Relaxed structures from a DFT study of Cr on Al's site in GaAl3P4 (P-43m)

They can include metastable forms and reference structures, such as a clean host or a free molecule. Learned potentials proposed many of the starting structures, and made any amorphous part.

A periodic cell (Al17CrGa6P24, charge -3, net moment 4 μB), relaxed in DD-RSH-CAM with forces of up to 0.10 eV/Å left:
48
Lattice="-5.4726 -5.4726 5.4726 -5.4726 5.4726 5.4726 -5.4726 0 -10.9453" pbc="T T T"
Al -8.188 -0.008 -8.164
P -6.88 1.328 -6.803
Al -8.209 -2.756 -5.469
Ga -5.518 -0.02 -5.485
Al -8.193 2.716 -5.497
P -9.52 -4.141 -4.159
P -6.848 -1.396 -4.067
P -9.572 1.389 -4.099
Cr -10.941 -2.729 -2.743
Al -5.461 -2.73 -2.709
Al -8.222 -0.001 -2.717
Al -2.728 0.045 -2.747
Al -10.94 2.748 -2.748
P -6.866 -4.089 -1.391
P -4.089 -1.339 -1.372
P -12.299 1.388 -1.393
P -6.824 1.402 -1.395
P -9.563 4.101 -1.381
P -9.509 -1.322 -1.326
Al -8.207 -2.7 -0.001
Ga -16.354 -0.017 -0.006
Ga -10.911 -0.005 -0.027
Ga -5.465 0.052 0.006
Al -8.193 2.746 -0.007
P -9.575 -4.101 1.349
P -12.294 -1.387 1.356
P -1.372 -1.366 1.361
P -6.836 -1.345 1.384
P -9.577 1.413 1.373
P -4.061 1.381 1.373
P -6.834 4.135 1.354
Al -10.916 -2.727 2.716
Al -5.49 -2.728 2.739
Al -13.69 -0.007 2.677
Al -8.2 0.06 2.726
Al -5.464 2.743 2.691
P -6.83 -4.103 4.107
P -4.114 -1.389 4.1
P -9.563 -1.346 4.065
P -6.823 1.414 4.079
Ga -10.935 0.051 5.443
Al -8.195 -2.698 5.455
Ga -5.489 -0.002 5.481
Al -8.208 2.741 5.464
P -6.89 -1.322 6.778
P -9.582 1.401 6.851
Al -8.177 0 8.168
P -9.552 -1.392 9.522

A periodic cell (Al17CrGa6P24, charge +2, net moment 1 μB), relaxed in DD-RSH-CAM:
48
Lattice="-5.4726 -5.4726 5.4726 -5.4726 5.4726 5.4726 -5.4726 0 -10.9453" pbc="T T T"
P -6.848 1.361 -6.84
Al -8.199 -2.73 -5.479
Ga -10.909 0.007 -5.495
Ga -5.425 -0.03 -5.46
Al -8.219 2.749 -5.471
P -9.583 -4.098 -4.101
P -6.84 -1.365 -4.102
P -9.567 1.38 -4.106
Al -8.199 0.007 -2.76
Cr -10.952 -2.733 -2.731
Al -13.685 0.004 -2.722
Al -2.732 -0.01 -2.742
Al -10.943 2.734 -2.741
Al -5.474 2.724 -2.727
P -9.574 -1.361 -1.367
P -4.086 -1.381 -1.381
P -12.322 1.384 -1.377
P -6.847 1.365 -1.369
P -9.565 4.091 -1.38
Al -8.197 -2.756 -0.001
Ga -10.977 0.009 0.009
Ga -5.476 -0.025 -0.015
Al -8.212 2.721 -0.003
P -9.57 -4.088 1.372
P -12.32 -1.37 1.373
P -6.846 -1.377 1.362
P -9.565 1.359 1.368
P -4.103 1.371 1.362
P -6.85 4.091 1.368
Al -5.469 -2.748 2.717
Al -8.209 -0.025 2.735
Al -2.744 -0.02 2.699
Al -10.935 2.718 2.736
Al -5.484 2.717 2.73
Al -13.676 -0.011 2.756
P -6.845 -4.089 4.088
P -9.571 -1.379 4.103
P -4.092 -1.374 4.092
P -12.311 1.369 4.1
P -6.855 1.36 4.096
Al -8.213 -2.755 5.463
Ga -10.942 -0.02 5.474
Al -8.207 2.72 5.471
Ga -5.511 5.451 5.455
P -6.838 -1.361 6.832
P -9.564 1.362 6.839
P -6.847 4.089 6.842
P -9.578 -1.365 9.565

A periodic cell (Al17CrGa6P24, charge -3, net moment 4 μB), relaxed in DD-RSH-CAM:
48
Lattice="-5.4726 -5.4726 5.4726 -5.4726 5.4726 5.4726 -5.4726 0 -10.9453" pbc="T T T"
P -6.838 -1.357 -9.572
Al -8.213 0 -8.173
P -9.577 -1.391 -6.826
P -6.886 1.317 -6.805
Al -8.216 -2.796 -5.46
Ga -5.522 -0.009 -5.465
Al -8.21 2.676 -5.488
P -9.536 -4.148 -4.13
P -6.868 -1.394 -4.073
P -9.584 1.365 -4.082
P -4.094 1.36 -4.104
Cr -10.959 -2.729 -2.735
Al -5.498 -2.73 -2.718
Al -8.213 0.002 -2.691
Al -2.741 -0.015 -2.737
Al -10.951 2.721 -2.738
P -6.859 -4.107 -1.357
P -4.104 -1.379 -1.365
P -12.309 1.364 -1.385
P -6.823 1.397 -1.364
P -9.581 4.111 -1.377
P -9.527 -1.327 -1.323
Al -8.22 -2.691 0.002
Ga -16.366 0.002 -0.009
Ga -10.912 -0.003 -0.003
Ga -5.476 -0.017 0.008
Al -8.223 2.756 -0.012
P -12.318 -1.392 1.348
P -6.833 -1.373 1.405
P -9.573 1.402 1.397
P -4.088 1.367 1.359
P -6.847 4.095 1.371
Al -10.948 -2.725 2.706
Al -13.678 -0.004 2.7
Al -8.214 0.001 2.736
Al -5.45 2.741 2.721
Al -5.472 -2.732 2.768
P -6.856 -4.114 4.104
P -9.59 -1.375 4.074
P -6.849 1.404 4.073
Al -8.197 -2.696 5.474
Ga -10.948 -0.019 5.465
Ga -5.502 0.01 5.47
Al -8.195 2.751 5.487
P -6.891 -1.319 6.785
P -9.597 1.397 6.835
Al -8.201 0.009 8.161
P -9.549 -1.389 9.543

A periodic cell (Al17CrGa6P24, net moment 3 μB), relaxed in HSE06:
48
Lattice="-5.4726 -5.4726 5.4726 -5.4726 5.4726 5.4726 -5.4726 0 -10.9453" pbc="T T T"
P -6.851 -1.367 -9.562
P -6.869 1.395 -6.89
P -9.575 -1.384 -6.818
Al -8.186 -2.739 -5.458
Ga -5.461 0.035 -5.517
Al -8.235 2.733 -5.485
Ga -10.959 -5.437 -5.43
Ga -10.963 -0.03 -5.448
P -9.561 -4.072 -4.052
P -6.81 -1.351 -4.127
P -9.581 1.354 -4.102
Al -8.178 0.003 -2.751
Cr -10.949 -2.654 -2.728
Al -2.737 0.003 -2.736
Al -10.947 2.73 -2.736
P -9.479 -1.393 -1.355
P -4.094 -1.376 -1.373
P -12.313 1.356 -1.369
P -6.831 1.374 -1.376
P -9.568 4.106 -1.384
Al -8.158 -2.752 0.026
Ga -10.927 -0.028 -0.027
Ga -5.474 -0.008 -0.002
Al -8.208 2.738 -0.014
P -12.317 -1.38 1.345
P -9.567 1.361 1.349
P -9.57 -4.101 1.363
P -6.827 -1.365 1.393
P -4.128 1.369 1.378
P -6.852 4.099 1.372
Al -10.949 -2.735 2.718
Al -13.659 -0.002 2.735
Al -8.21 0.002 2.736
Al -2.763 -0.005 2.736
Al -10.93 2.736 2.718
Al -5.471 -2.737 2.751
Al -5.491 2.738 2.756
P -6.85 -4.1 4.109
P -9.592 -1.368 4.079
P -12.293 1.368 4.095
P -6.852 1.359 4.124
P -4.136 4.122 4.127
Al -8.261 -2.753 5.447
Ga -10.944 -0.009 5.472
Al -8.211 2.737 5.486
P -6.936 -1.397 6.828
P -9.587 1.372 6.847
Al -8.238 0.002 8.221
